At the r2SCAN level, CuY2Ca [P4/mmm] shows a shear modulus μ of 22.5 GPa, an elastic modulus of 57.2 GPa, a transverse contraction ratio of 0.27, a volumetric mass density of 4.01 g/cm^3, a bulk modulus (K) of 41.6 GPa and a universal elastic anisotropy index of 0.26. At the r2SCAN level, Cu2SrBaO4 [P4/mmm] shows a shear modulus μ of 68.5 GPa, an elastic modulus of 172 GPa, a transverse contraction ratio of 0.26, a volumetric mass density of 6.13 g/cm^3, a bulk modulus (K) of 115 GPa and a universal elastic anisotropy index of 0.40. According to r2SCAN, AgAs3O8 [C2/m] has a shear modulus μ of 26.6 GPa, an elastic modulus of 67.1 GPa, a transverse contraction ratio of 0.26, a volumetric mass density of 4.83 g/cm^3, a bulk modulus (K) of 19.4 GPa and a universal elastic anisotropy index of 10. At the r2SCAN level, TiHfSbP [P-6m2] shows a shear modulus μ of 76.8 GPa, an elastic modulus of 191 GPa, a transverse contraction ratio of 0.24, a volumetric mass density of 8.16 g/cm^3, a bulk modulus (K) of 123 GPa and a universal elastic anisotropy index of 0.63. According to r2SCAN, V2Ti3B6 [Cmmm] has a shear modulus μ of 225 GPa, an elastic modulus of 520 GPa, a transverse contraction ratio of 0.15, a volumetric mass density of 4.98 g/cm^3, a bulk modulus (K) of 250 GPa and a universal elastic anisotropy index of 0.11. At the r2SCAN level, ZrPS [Immm] shows a shear modulus μ of 76.4 GPa, an elastic modulus of 189 GPa, a transverse contraction ratio of 0.24, a volumetric mass density of 4.70 g/cm^3, a bulk modulus (K) of 117 GPa and a universal elastic anisotropy index of 0.31. According to r2SCAN, Sc2MgF8 [C2/m] has a shear modulus μ of 47.1 GPa, an elastic modulus of 119 GPa, a transverse contraction ratio of 0.27, a volumetric mass density of 3.41 g/cm^3, a bulk modulus (K) of 73.1 GPa and a universal elastic anisotropy index of 2.7. At the r2SCAN+rVV10 level, InBa2Se4 [P21/m] shows a shear modulus μ of 18.3 GPa, an elastic modulus of 47.0 GPa, a transverse contraction ratio of 0.28, a volumetric mass density of 5.38 g/cm^3, a bulk modulus (K) of 35.3 GPa and a universal elastic anisotropy index of 0.63. According to r2SCAN+rVV10, CaPS4 [P-1] has a shear modulus μ of 8.2 GPa, an elastic modulus of 21.3 GPa, a transverse contraction ratio of 0.29, a volumetric mass density of 2.21 g/cm^3, a bulk modulus (K) of 14.5 GPa and a universal elastic anisotropy index of 5.6. At the r2SCAN level, BiIr4S8 [C2/m] shows a shear modulus μ of 63.6 GPa, an elastic modulus of 162 GPa, a transverse contraction ratio of 0.28, a volumetric mass density of 8.65 g/cm^3, a bulk modulus (K) of 117 GPa and a universal elastic anisotropy index of 0.54. At the r2SCAN level, Au4Ag2La3 [C2/m] shows a shear modulus μ of 15.4 GPa, an elastic modulus of 43.3 GPa, a transverse contraction ratio of 0.40, a volumetric mass density of 10.8 g/cm^3, a bulk modulus (K) of 65.2 GPa and a universal elastic anisotropy index of 1.4. According to r2SCAN, Al4V2Ti [I4/mmm] has a shear modulus μ of 97.8 GPa, an elastic modulus of 237 GPa, a transverse contraction ratio of 0.21, a volumetric mass density of 4.04 g/cm^3, a bulk modulus (K) of 137 GPa and a universal elastic anisotropy index of 0.31. At the r2SCAN+rVV10 level, C6H6N4S4 [C2/c] shows a shear modulus μ of 7.2 GPa, an elastic modulus of 18.0 GPa, a transverse contraction ratio of 0.25, a volumetric mass density of 1.76 g/cm^3, a bulk modulus (K) of 12.0 GPa and a universal elastic anisotropy index of 5.7. According to r2SCAN, Cu5Ba2F14 [C2/c] has a shear modulus μ of 14.9 GPa, an elastic modulus of 41.3 GPa, a transverse contraction ratio of 0.39, a volumetric mass density of 5.14 g/cm^3, a bulk modulus (K) of 59.6 GPa and a universal elastic anisotropy index of 6.0. At the r2SCAN level, ZrLaSbO6 [P-31c] shows a shear modulus μ of 55.8 GPa, an elastic modulus of 147 GPa, a transverse contraction ratio of 0.32, a volumetric mass density of 5.69 g/cm^3, a bulk modulus (K) of 129 GPa and a universal elastic anisotropy index of 0.72. According to r2SCAN+U, AgMnO2 [Cmcm] has a shear modulus μ of 35.5 GPa, an elastic modulus of 97.1 GPa, a transverse contraction ratio of 0.37, a volumetric mass density of 6.41 g/cm^3, a bulk modulus (K) of 111 GPa and a universal elastic anisotropy index of 7.8. At the r2SCAN level, Ni9NbSc2 [P4/mmm] shows a shear modulus μ of 89.1 GPa, an elastic modulus of 230 GPa, a transverse contraction ratio of 0.29, a volumetric mass density of 8.04 g/cm^3, a bulk modulus (K) of 181 GPa and a universal elastic anisotropy index of 0.42. At the r2SCAN level, double perovskite RuLaCa2O6 shows a shear modulus μ of 54.6 GPa, an elastic modulus of 144 GPa, a transverse contraction ratio of 0.32, a volumetric mass density of 5.08 g/cm^3, a bulk modulus (K) of 132 GPa and a universal elastic anisotropy index of 0.47. According to r2SCAN, Ga3SrGe [I4mm] has a shear modulus μ of 22.0 GPa, an elastic modulus of 58.6 GPa, a transverse contraction ratio of 0.33, a volumetric mass density of 5.70 g/cm^3, a bulk modulus (K) of 57.1 GPa and a universal elastic anisotropy index of 5.6. According to r2SCAN, Na4P3 [Cmcm] has a shear modulus μ of 20.1 GPa, an elastic modulus of 49.5 GPa, a transverse contraction ratio of 0.23, a volumetric mass density of 2.02 g/cm^3, a bulk modulus (K) of 30.2 GPa and a universal elastic anisotropy index of 0.14. At the r2SCAN level, GaMn4Ta3 [P4/mmm] shows a shear modulus μ of 93.7 GPa, an elastic modulus of 239 GPa, a transverse contraction ratio of 0.27, a volumetric mass density of 11.9 g/cm^3, a bulk modulus (K) of 173 GPa and a universal elastic anisotropy index of 0.17. According to r2SCAN+rVV10, ZnYPS [R-3m] has a shear modulus μ of 24.3 GPa, an elastic modulus of 61.8 GPa, a transverse contraction ratio of 0.27, a volumetric mass density of 4.15 g/cm^3, a bulk modulus (K) of 37.3 GPa and a universal elastic anisotropy index of 2.5. According to r2SCAN, Al5Pd4Sr2 [Pnma] has a shear modulus μ of 38.2 GPa, an elastic modulus of 99.9 GPa, a transverse contraction ratio of 0.31, a volumetric mass density of 5.63 g/cm^3, a bulk modulus (K) of 85.0 GPa and a universal elastic anisotropy index of 0.19. At the r2SCAN level, Sn2Pd2ScLa [P-3m1] shows a shear modulus μ of 41.7 GPa, an elastic modulus of 109 GPa, a transverse contraction ratio of 0.30, a volumetric mass density of 7.75 g/cm^3, a bulk modulus (K) of 88.9 GPa and a universal elastic anisotropy index of 0.61.